Calculated properties

HfTaWSn (Cmcm) by GGA-PBEsol -> shear modulus G 53 GPa, elastic modulus (E) 144 GPa
pseudobrookite-type Sc2TiO5, temperature: 300 by Boltzmann equation in r2SCAN -> orientationally averaged κ_lat at 300 K from r2SCAN 9 W/m-K, lowest directional κL at 300 K (r2SCAN, phonon BTE) 8.13 W/m-K, κL,max/κL,min at 300 K (r2SCAN, BTE) 1.17, r2SCAN BTE mode-averaged phonon linewidth normalized by frequency at 300 K 2.54 %, ratio of coherence conductivity κc to total lattice thermal conductivity κL at 300 K (BTE with the r2SCAN functional) 7.60 %
Tl3PbZrTe4I (C2/c) by HSE -> theoretical smallest valence-to-conduction band separation at the same k-point 1.20 eV, bandgap calculated with spin–orbit coupling (SOC) 0.52 eV
TiC8 (P6/mmm) by r²SCAN -> ΔHf 0.12 eV atom⁻¹
CaYFeO4 (Cmc21), wavelength: 193 by HSE -> HSE06 refractive index at 193 nm 2.15, birefringence at 193 nm from the HSE06 band structure 0.407
HfRuSi (P-62m) by r²SCAN -> calculated density 10.98 g/cm³, formation energy with respect to competing phases 12 meV/atom, E_coh per atom 6.76 eV atom⁻¹, DOS(EF) 0.38 per eV per atom
LiTlMg4Zn2O8 (I4/mmm) by r²SCAN -> ΔHf -2.14 eV atom⁻¹
Mg2Pt3O8 (R3m) by Boltzmann equation in r2SCAN -> ratio of coherence conductivity κc to total lattice thermal conductivity κL at 300 K (BTE with the r2SCAN functional) 0.55 %, κL,max/κL,min at 300 K (r2SCAN, BTE) 1.79, lowest directional κL at 300 K (r2SCAN, phonon BTE) 21.90 W/m-K, r2SCAN BTE mode-averaged phonon linewidth normalized by frequency at 300 K 0.51 %, orientationally averaged κ_lat at 300 K from r2SCAN 33.4 W/m-K
SrSeO3 (P21/m) by G0W0@r2SCAN, before the exciton -> theoretical Eg (G0W0, no excitonic correction) 6.37 eV
Ga9Al3O17 (R3m) by r²SCAN -> total magnetic moment per atom 0.00 μ_B/atom
Pb3SbF9 (P4/nmm) by r2SCAN+rVV10 -> bulk modulus B0 50 GPa
La2BiV3O12 (P-1) by r²SCAN -> bulk modulus B0 133 GPa
SrMg2Ag4 (I4/mmm) by r²SCAN -> ΔHf -0.23 eV atom⁻¹
CaMg4SnBi2 (Amm2) by derived from AMSET without the carriers' screening of phonons (r2SCAN's bands fitted to HSE06's, with spin-orbit coupling), and from the phonons' Boltzmann equation (r2SCAN) -> peak n-type ZT at 900 K with the lattice thermal conductivity scaled from 300 K 0.96
K3CuMg2Si2O8 (Pca2_1) by HSE -> theoretical E_gap 3.73 eV
lutetium oxysulphate (C2/c) by r²SCAN -> bulk modulus B0 142 GPa
NaTmF4 (P3) by r²SCAN (remark: 4f moments left out) -> total magnetic moment per atom 0.00 μ_B/atom
(OF2)(CF4) (Cmm2) by HSE06+D3 -> theoretical smallest valence-to-conduction band separation at the same k-point 6.60 eV, calculated density 1.76 g/cm³, formation energy with respect to competing phases 32 meV/atom
Tl2SnSiTe4 (P2_1/c) by r2SCAN+rVV10 -> V/N 34.2 Å³ per atom
CdIn2SiTe4 (I-42m) by HSE06 with spin-orbit coupling -> theoretical E_gap 0.38 eV
ZnBe3Se4 (I-42m), temperature: 300 by Boltzmann equation in r2SCAN -> r2SCAN BTE lattice thermal conductivity at 300 K, averaged over x, y and z 25.88 W/m-K, lowest directional κL at 300 K (r2SCAN) 25.4 W/m-K, κL,max/κL,min at 300 K (r2SCAN, BTE) 1.03, r2SCAN BTE mode-averaged phonon linewidth normalized by frequency at 300 K 0.47 %, ratio of coherence conductivity κc to total lattice thermal conductivity κL at 300 K (BTE with the r2SCAN functional) 0.55 %
NiAs-type PtSn by r2SCAN+rVV10 -> total magnetic moment per atom 0.00 μ_B/atom
Li3TaTe4 (I-42m) by HSE -> theoretical smallest valence-to-conduction band separation at the same k-point 2.47 eV
HgTi2O5 (P-1) by r2SCANh -> clamped-ion dielectric permittivity ε(∞) 5.05, frequency of the lowest-lying optic mode at the zone centre 53 cm-1, highest optical phonon frequency for q → 0 including the nonanalytic term 900 cm-1